formula	symmetry	case	method	calculated VBM–CBM gap [eV]
hexagonal VCaB<sub>4</sub>	P6/mmm, #191	-	PBEsol	0.0
orthorhombic BiCaSrKO<sub>5</sub>	Imm2, #44	-	DD-RSH-CAM	4.6
(11-20)-oriented trigonal SnCuPdCo surface	P3m1, #156	thickness t = 3.9 Å	HSE06	0.0
orthorhombic W<sub>4</sub>V<sub>3</sub>Hf<sub>2</sub>	Immm, #71	-	PBEsol	0.0